First-principles data

| compound | space group | case | theory | result |
|---|---|---|---|---|
| SrY5P2S4 | #164 | - | r²SCAN | polarised reflectance contrast ΔR at 633 nm 18 points; mean imaginary relative permittivity ε″ due to interband transitions in the 800–2500 nm range 14.9; spectrally averaged (700–1350 nm) volume-normalised absorption of a small nanosphere in water 35.2 μm² per μm³; spectrally averaged (400–700 nm) volume-normalised absorption of a small nanosphere in water 10.5 μm² per μm³ |
| Sr2NdO3 | #71 | - | r2SCAN+rVV10 | polarised reflectance contrast ΔR at 633 nm 41 points; mean imaginary relative permittivity ε″ due to interband transitions in the 800–2500 nm range 0.4; spectrally averaged (700–1350 nm) volume-normalised absorption of a small nanosphere in water 45.2 μm² per μm³; spectrally averaged (400–700 nm) volume-normalised absorption of a small nanosphere in water 19.8 μm² per μm³ |
| RbBa3O2 | P21/m | - | r²SCAN | polarised reflectance contrast ΔR at 633 nm 29 points; mean imaginary relative permittivity ε″ due to interband transitions in the 800–2500 nm range 7.6; spectrally averaged (700–1350 nm) volume-normalised absorption of a small nanosphere in water 51.4 μm² per μm³; spectrally averaged (400–700 nm) volume-normalised absorption of a small nanosphere in water 8.9 μm² per μm³ |
| CaPtBi | #216 | - | r²SCAN | polarised reflectance contrast ΔR at 633 nm 0 points; CIELAB a* − b* 16 |
| NaCaCu2O4 | #139 | - | r²SCAN | polarised reflectance contrast ΔR at 633 nm 24 points; mean imaginary relative permittivity ε″ due to interband transitions in the 800–2500 nm range 3.2; spectrally averaged (700–1350 nm) volume-normalised absorption of a small nanosphere in water 14.3 μm² per μm³; spectrally averaged (400–700 nm) volume-normalised absorption of a small nanosphere in water 28.6 μm² per μm³ |
| Li3CaHf8Zr4N16 | #139 | - | r²SCAN | polarised reflectance contrast ΔR at 633 nm 6 points; mean imaginary relative permittivity ε″ due to interband transitions in the 800–2500 nm range 0.2; spectrally averaged (700–1350 nm) volume-normalised absorption of a small nanosphere in water 33.0 μm² per μm³; spectrally averaged (400–700 nm) volume-normalised absorption of a small nanosphere in water 9.0 μm² per μm³ |
| Ca4ZrN3 | #166 | - | r²SCAN | polarised reflectance contrast ΔR at 633 nm 20 points; mean imaginary relative permittivity ε″ due to interband transitions in the 800–2500 nm range 7.7; spectrally averaged (700–1350 nm) volume-normalised absorption of a small nanosphere in water 21.9 μm² per μm³; spectrally averaged (400–700 nm) volume-normalised absorption of a small nanosphere in water 13.9 μm² per μm³ |
| CaY3O2N2 | P4/mmm | - | r²SCAN | polarised reflectance contrast ΔR at 633 nm 34 points; mean imaginary relative permittivity ε″ due to interband transitions in the 800–2500 nm range 2.1; spectrally averaged (700–1350 nm) volume-normalised absorption of a small nanosphere in water 41.9 μm² per μm³; spectrally averaged (400–700 nm) volume-normalised absorption of a small nanosphere in water 7.8 μm² per μm³ |
| Cd2B9N9 | P2/m | wavelength: 633, thickness: 10 | r²SCAN | polarised reflectance contrast ΔR at 633 nm 59 points |
| Be12SiB6 | #156 | wavelength: 633, thickness: 10 | PBEsol | polarised reflectance contrast ΔR at 633 nm 18 points; CIELAB a* − b* 19 |
| K3Mo2O7 | #139 | - | r2SCAN+rVV10 | polarised reflectance contrast ΔR at 633 nm 13 points |
| Hg2TeF5 | Cm | wavelength: 633, thickness: 10 | r²SCAN | polarised reflectance contrast ΔR at 633 nm 77 points |
| BaTaO3 | #221 | - | r²SCAN | polarised reflectance contrast ΔR at 633 nm 0 points; CIELAB a* − b* -45 |
| LiPo4Te3 | Immm | - | r²SCAN | polarised reflectance contrast ΔR at 633 nm 12 points |
| Sc3Zr3TaN8 | C2/m | - | r²SCAN | polarised reflectance contrast ΔR at 633 nm 12 points |
| KPo4Te3 | #221 | - | r²SCAN | polarised reflectance contrast ΔR at 633 nm 0 points |